First-principles data

We ran PET-OMat-S (machine-learned potential) on MgZn3Te4 (space group P-43m) and found that its ΔE_mix vs. F-43m MgTe and F-43m ZnTe is 11.10 meV atom⁻¹.